{"compound": "In2GaAl4Sb7", "space_group": "Imm2", "method": "PBE", "volume per atom [Å^3/atom]": 32}
{"compound": "NiBr2", "system": "sheet", "method": "PBEsol+U", "lowest q = 0 optical phonon frequency ν_opt (minus sign if imaginary) [1/cm]": 102.3}